Computed values

PBEsol ΔSCF on r2SCAN+rVV10 geometries predicts that a surface Hf atom (bonded to 6 O and H; 2.0 Å below the adsorbate-free surface's top heavy atom) beside the adsorbed product of the step O-H* + SiH3(NiPr2) → O-SiH3* + HNiPr2 on hydroxylated m-HfO2(-111) with 2.3 terminal OH, 2.3 bridging OH and 2.3 H2O per nm² (coverage 0.76 per nm²) (remark: its lab check passed, but had no case like this; its calibration, in a metal, may not carry over; the product may have lower forms; less sure for a transition metal in a compound) has a core-level Hf 4f7/2 binding energy (from the vacuum level of the adsorbate-free surface, calibrated to one measured line) of 20.73 eV.